{"formula": "a free-standing (011) film of 8 cation layers cut from polar orthorhombic (Pca21) Hf0.5Zr0.5O2", "case": "polar axis c, Hf and Zr in alternate planes, with 2 H2O taken up on each face and 1 × (H⁺ taken off on the positive face and H⁺ added on the negative face) per 37 Å² cell", "xc": "r2SCAN+rVV10", "remark": "not checked against measurements", "effective coordination number (ECN) in cation layer 7, counting from the positively polarised face": 6.7, "effective coordination number (ECN) in cation layer 8, counting from the positively polarised face": 6.2}
{"formula": "freestanding HfO2 membrane with (100) faces and 8 cation layers, derived from the tetragonal P42/nmc polymorph", "case": "NH3 adsorbed on both surfaces at 3 per 37 Å² each, indexed to lattice parameters 3.6, 3.6 and 5.2 Å", "xc": "r2SCAN+rVV10", "remark": "not checked against measurements; some molecules are loosely bound and turn easily; sensitive to the arrangement of H", "effective coordination number CN_eff for cation plane 7, starting from the termination with the higher vacuum level": 7.1, "effective coordination number CN_eff for cation plane 8, starting from the termination with the higher vacuum level": 6.3}